zircon-type ZrSiO4, substitutional gold on the silicon site (Au_Si) by r²SCAN (remark: the spin is unsure) -> local magnetic moment on the Au atom in charge state -2, within its PAW sphere 0.46 μ_B